Q: What does hybrid DFT (HSE06) give for P substituting for S (site 4 of 4) in Zr2CoS4 in Cm (5% P)?
A: The net spin magnetization integrated over the cell is 6.032 μ_B and the maximum spin magnetic moment on a single atom is 1.881 μ_B.

Q: What does TASK give for P substituting for Si in a sheet of SiC (4.17% P)?
A: The net spin magnetization integrated over the cell is 1 μ_B and the maximum spin magnetic moment on a single atom is 0.257 μ_B.